First-principles data

Calculations on Zr migration by the vacancy mechanism in TaN in P-62m (on Ta's site, paired with a vacancy of Ta) with RPBE on r2SCAN geometries (remark: the same calculation in r2SCAN missed its lab check; may not be converged with the cell's size) yield a diffusion activation energy at constant vacancy concentration of 3.59 eV.
Calculations on vacancy-assisted Re migration in MoC in P-6m2 (on the Mo sublattice, in a pair with one Mo vacancy) with r²SCAN (remark: this method missed its lab check; a structure wasn't relaxed in its final electronic state) yield a diffusion activation energy at constant vacancy concentration of 3.25 eV.